Computed values

r2SCAN gives Ni3B (Pnma) (slab: large) (remark: −0.64 eV on another face) an E_ads(O) from r2SCAN of -0.43 eV.
r2SCAN predicts that a (0001)-oriented surface of Cu6BN (P-3m1) (slab: large) has an E_ads(O) from r2SCAN of 2.80 eV.
r2SCAN gives a (0001)-oriented surface of Sc5Hg2B8 (P-3m1) (slab: large) an E_ads(O) from r2SCAN of 1.63 eV.
r2SCAN gives the (110) surface of Pt3Ge (C2/m) (slab: large) an E_ads(O) from r2SCAN of 1.27 eV, a r²SCAN adsorption energy of OH of 0.26 eV and an atomic oxygen adsorption energy minus OH adsorption energy from the r²SCAN meta-GGA of 1.00 eV.
r2SCAN predicts that a (001)-oriented surface of Ti4Pd20AgAu11In4 (P2) has an E_ads(O) from r2SCAN of -0.54 eV, a r²SCAN adsorption energy of OOH of 2.32 eV and an atomic oxygen adsorption energy minus OOH adsorption energy from the r²SCAN meta-GGA of -2.86 eV.